DFT results

According to HSE06 hybrid DFT, nitrogen in an interstitial position in 4H-SiC [P6_3mc] (4H polytype, charge 0, spin 1/2, about Cs symmetry, nucleus: C with 4 Si at 1.85 to 1.90 Å, 2.78 Å from the atom with the most spin, mean of 4 alike) has a ¹³C Fermi contact term a of 16.9 MHz, a b(¹³C) (where A∥ = a + 2b) of 2.68 MHz, a spin density integrated over the atom's Voronoi cell of 0.025 electrons, a spin-up minus spin-down s occupation in the atom's PAW sphere of 0.003 electrons and a PAW-sphere p spin population of the atom of 0.012 electrons.